Calculated properties

crystal & symmetry & system & functional & remark & volume [Å³ per atom] \\
\hline
tetragonal Sr$_{2}$TiTaO$_{6}$ & P4/mmm, #123 & - & WC & - & 12 \\
orthorhombic AlW$_{6}$ & Fmmm, #69 & - & PET-OMAD-S (machine-learned potential) & - & 16 \\
rhombohedral Cd$_{4}$S$_{2}$SeTe & R3m, #160 & (0001) biaxial strain, ε = +2% & PET-OMat-S (machine-learned potential) & - & 30 \\
Mg2AuAg & Fm-3m & - & DFT (PBE) & - & 18 \\
Ni2SO & P4/mmm & - & PW91 & doubtful & 11 \\
rhombohedral ordered HgS$_{0.5}$Se$_{0.5}$ & R$\bar{3}$m, #166 & - & PET-OMat-S (machine-learned potential) & - & 23 \\
tetragonal Ga$_{2}$Al$_{2}$B$_{3}$As$_{7}$ & I$\bar{4}$m2, #119 & [100] axis strained uniaxially by -2.4% & DFT (PBEsol) & - & 18 \\
trigonal ordered Hg$_{0.5}$Zn$_{0.5}$S & P3m1, #156 & - & SevenNet-l3i5+D3(BJ) (machine-learned potential) & - & 23 \\